Computed values

Calculations on LiBeSb (space group P63mc) with r2SCAN meta-GGA yield a hydrogenic donor binding energy of 28.26 meV, an effective donor Bohr radius aD of 14.0 angstrom and a static dielectric constant for point-charge screening of 17.0.